Calculated properties

* dried a-SiO<sub>2</sub> slab with a free OH coverage of 1.4 nm⁻² and strained Si exposed at the surface, surface Si atom (bonded to 4 O, and to F of the adsorbate; 1.5 Å below the adsorbate-free surface's top heavy atom) beside intact adsorbed XeF2, coverage 0.69 per nm²: r2SCAN on r2SCAN+rVV10 geometries (remark: one small patch, and a learned potential made the glass; the surface is metastable, as it has a lower form; at best metastable, as a reacted form is lower) Bader charge of Si (ground state) 3.23 e, Bader charge of Si (with the core hole, counting its charge) 3.37 e